Calculated properties

Formula; System; Method; Remark; Shortest bond from adsorbate B to surface B [Å]; Shortest interfacial B–Ru bond, adsorbate B to surface Ru [Å]
B* on Ru(0001) with 23.9 pre-adsorbed B* per nm²; A = 1.59 nm²; rev-vdW-DF2; the search may have missed a lower arrangement of the layer; 1.72; 2.08